First-principles data

| crystal | space group | system | functional | maximum dynamically screened moment of a d shell in the paramagnetic state [Bohr magnetons] | largest instantaneous d-electron local moment [Bohr magnetons] |
|---|---|---|---|---|---|
| VCr2Pt8 | Immm | (001) surface, 5.8 Å film | PBEsol+DMFT | 4.037 | 4.175 |